DFT results

Crystal	Space group	Case	Method	Remark	Result
SnC2Si5	Cm, #8	-	LDA	-	formation energy 0.23 eV per atom
lautite (CuAsS)	-	Co dopant on a Cu site, 1-in-8 replacement	PBEsol	-	density of states within about 0.4 eV of the Fermi level 0.199 states/eV per atom; spin polarisation near the Fermi level -40.38 %; net spin moment of the cell 1.731 μB; largest spin moment on one atom 1.393 μB
maldonite (Au2Bi)	-	neutral vacancy on the Bi sublattice, 24-atom simulation cell	r2SCAN	-	mean outward shift of the defect site's first shell of neighbours -0.062 Å; largest shift of a host atom 0.140 Å
SnPtS2Se2	P2/m, #10	ultrathin sheet, 2-layer slab	rev-vdW-DF2	-	ionization energy 5.98 eV
tungstia	Pmmn, #59	Nb dopant on a W site, -1% biaxial strain in the (100) plane, 1/8 doping	PBEsol	doubtful	substitution energy 0.27 eV
Sb3GaSe2Te4	Cm, #8	ultrathin sheet, number of layers: 1	PBE+D3(BJ)	-	cleavage energy 0.45 J/m²
indium monoarsenide	-	film with its surfaces parallel to the (001) planes, thickness ≈ 14 Å, Bi substituted for the outermost As	MS2	-	theoretical band gap 0.00 eV
GeSiO4	C2, #5	-	r2SCAN	-	theoretical smallest direct gap 5.050 eV